Simulation summary

compound	symmetry	system	functional	remark	result
hexagonal Cu₃Sn	P6₃/mmc	DFT-r2SCAN optimised crystal structure	HSE06 + Boltzmann transport with a constant mean free path	the same calculation in r2SCAN missed its lab check	1/(e·abs(mean R_H)) at 295 K 3.79 ×10²² cm⁻³; Hall mobility per nanometre of carrier mean free path (T = 295 K) 1.65 cm²/(V s)
clean TiSi₂(001) with the C54 structure	-	tricarbonyl(trimethylenemethane)ruthenium adsorbed on a full inhibitor layer of bis(dimethylamino)dimethylsilane (bound by SiMe2(NMe2)2 → SiC4H12N* + C2H6N*; 1.3 per nm²), less one molecule per cell,, 1.57 nm² supercell, gas pressure 10 Pa	transition-state theory on rev-vdW-DF2//r2SCAN+rVV10	not checked against measurements; the slab has a lower form; with estimated vibrations	log₁₀ of the equilibrium fractional surface coverage of the undissociated molecule at 250 °C, reactions excluded 0.0
gas-phase reaction Al(dmap)(CH3)2 → Al(dmap)(CH3) + CH3	-	dmap: 1-dimethylamino-2-propoxide	a collision-limit estimate on ωB97M-V//PBE0-D3(BJ) with Lindemann falloff	not checked against measurements	common logarithm of an upper bound to k in s⁻¹ at 300 °C, N₂ bath gas at 100 Pa -16.1
wurtzite-structure GaN with 16.7% of its cation sites occupied by B	-	(0001) film, 0% biaxial strain, one Ga₄₀B₈N₄₈ SQS, single-domain	r2SCAN	not checked against measurements	elastic modulus C11 402 GPa; elastic modulus C12 140 GPa; elastic modulus C13 99 GPa; elastic modulus C33 399 GPa; elastic modulus C44 109 GPa
baddeleyite (ZrO₂)	-	Zr-site C (C_Zr), neutral, C relaxed off-center, resembling a vacancy-interstitial pair	r2SCAN	-	d(C–Zr) for the nearest Zr atom among the neighbours of C and of its original site 2.60 angstrom; k_stretch(C–Zr) for the Zr closest to C among those adjacent to it or to its initial site 7.7 eV/Å²; C–O distance (5th nearest O among the neighbors of C and of its original site) 3.12 angstrom; stretching constant k(C–O) for the 5th nearest O among atoms neighboring C or its starting site -0.9 eV/Å²; C–O distance (6th nearest O among the neighbors of C and of its original site) 3.28 angstrom; stretching constant k(C–O) for the 6th nearest O among atoms neighboring C or its starting site -0.9 eV/Å²
clean Ge(001)-2×1, with its top layer of Si	-	reaction SiH3CH3(g) → SiH2CH3* + H* (dissociative adsorption) at the two atoms of one dimer (bare Si and bare Si), 2.56 nm² cell	HSE06-D3(BJ)//r2SCAN+rVV10	r2SCAN+rVV10 missed its lab check on barriers	energy barrier measured from the adsorbed state 0.31 eV; relative energy of the transition state (zero = separated reactants) -0.40 eV; activation energy for the back reaction 2.00 eV; energetic span of the reaction path (largest rise from any state to a later one) 0.31 eV
SiGe (F-43m) with Ga on 0.926% of the Si sites (2.2×10²⁰ cm⁻³)	-	ordered alloy, periodic array of neutral dopants, at the undoped r2SCAN lattice	r2SCAN	the same calculation in HSE06 missed its lab check	relative spin-orbit correction to the hole conductivity mass (host bands held rigid, equal hole density) 18 %
the reaction Ta(N(CH3)2)3N* + H* → Ta(N(CH3)2)2N* + HN(CH3)2* on N-terminated ε-TaN(10-11)	-	-	rev-vdW-DF2	this method missed its lab check; a lower path, on which other bonds change too, may exist	E_a relative to separately adsorbed reactants 2.22 eV